Simulation summary

| Crystal | Symmetry | System | Functional | Softest optical mode frequency at q = 0 (negative if unstable) [1/cm] |
|---|---|---|---|---|
| SnSi3 | P21/m | lattice parameters set to GeSi3 values | CHGNet 0.3.0 (machine-learned potential) | -41.31 |
| Li2MgZrO4 | I-4m2 | - | PET-MAD-S 1.6 (machine-learned potential) | -97.42 |